Tl2SnTe3 (Pnma): calculated and measured properties

Density: calculated: r2SCAN+rVV10 7.44 g/cm³; r²SCAN 7.11 g/cm³ | measured: 7.53 g/cm³ (orthorhombic, directly measured)